Simulation summary

compound	space group	method	Bethe–Salpeter O 1s photoabsorption cross section at the lowest-energy peak [Mb]
MgAl3NOF12	Pmm2, orthorhombic	the Bethe-Salpeter equation for an X-ray absorption spectrum (on r2SCAN's bands)	9.35
BaY2(O2)F6	C2/m, monoclinic	the Bethe-Salpeter equation for an X-ray absorption spectrum (on r2SCAN's bands)	5.80